Calculated properties

AcScWO<sub>6</sub> (P312)
functional: r²SCAN+D3(BJ)
lowest zone-center optical phonon frequency (negative if imaginary): 83.66 1/cm
direction-averaged optical dielectric constant: 4.189
zero-frequency electronic refractive index (directional average): 2.047
linear birefringence (e-ray index minus o-ray index): -0.126

Cs2LiAgThO4 (Cm)
functional: r2SCAN
lowest zone-center optical phonon frequency (negative if imaginary): 48.36 1/cm

VPt<sub>2</sub>Ga (Fm-3m)
functional: LDA
lowest zone-center optical phonon frequency (negative if imaginary): 38.00 1/cm

Al<sub>2</sub>WO<sub>6</sub> (P-31m), at 10 GPa
functional: r2SCAN
lowest zone-center optical phonon frequency (negative if imaginary): 276.6 1/cm
lattice thermal conductivity at 300 K, averaged over x, y and z: 34.22 W m-1 K-1
phonon thermal conductivity along the c-axis at 300 K: 38.06 W m-1 K-1